Calculated properties

Task: estimate the DFT (LDA) result for Al/Ta-substituted SrTiO3 in the perovskite structure (1 Ti-site Al and 1 Ti-site Ta per 8 f.u.) (min-energy config. found, stress = 0, SG Pm, axes a_pc ≤ b_pc ≤ c_pc) (remark: not checked against measurements).
Answer: lattice constant a 3.844 Å, lattice constant b 3.844 Å, lattice constant c 3.874 Å, volume per formula unit 57.25 Å³ and mean bond angle at the anions that join octahedra 171.6 degrees

Q: What does r2SCAN+rVV10 give for the reaction O-Sn(OMe)3* + H2O → O-Sn(OH)(OMe)2* + MeOH (co-reactant's ligand exchange; following O-H* + Sn(OMe)4 → O-Sn(OMe)3* + MeOH; the grafted Sn is bonded to one O and one OH of the surface) on amorphous InGaZnO4 with 6.9 OH per nm² (1.16 nm² cell) (remark: this method missed its lab check on barriers; a higher saddle may lie on the way; one patch of a glass that a learned potential made; the barrier may be largely the molecule's release from another site)?
A: The activation barrier (from the adsorbed state) is 1.01 eV, the transition-state energy (relative to the separated reactants) is -0.13 eV, the reverse barrier (from the adsorbed products) is 0.59 eV and the overall barrier (largest rise from any state to a later one, desorption included) is 1.36 eV.

Q: What does harmonic transition-state theory on RPBE//rev-vdW-DF2 give for the reaction between surface-bound Zn(C2H5) and H that leaves Zn and C2H6 adsorbed on the (0001) plane of ruthenium?
A: The log10 of the forward rate constant in s⁻¹ (200 °C, per site at unit coverages) is -3.6, the log10 of the forward rate constant in s⁻¹ (300 °C, per site at unit coverages) is -0.8, the log10 of the forward rate constant in s⁻¹ (400 °C, per site at unit coverages) is 1.2 and the log10 of the backward rate constant in s⁻¹ (300 °C, per site at unit coverages) is 0.2.

Q: What does r2SCAN+rVV10 give for the band of the bend of OH bonded to Si (the 3rd highest in wavenumber of 3 such; 4 modes per cell) at the reacting site before the step O-H* + SiMe3Cl → O-SiMe3* + HCl on amorphous SiO2 slab bearing 4.1 OH per square nanometer of surface (cell covering 1.5 square nanometres) (remark: such values missed their lab check in r2SCAN+rVV10; one small patch, and a learned potential made the glass)?
A: The harmonic wavenumber of the band's lowest mode is 848 cm-1 and the harmonic wavenumber of the band's highest mode is 919 cm-1.